At the PET-OMat-S (machine-learned potential) level, cubic CuSrH3 [Pm-3m, #221] (remark: without LO-TO splitting) shows a highest zone-center phonon of 976 cm-1.
According to LDA, InF3 [Pm-3m] (-1% biaxial strain in the (110) plane) (remark: doubtful; without LO-TO splitting) has a highest zone-center phonon of 612 cm-1.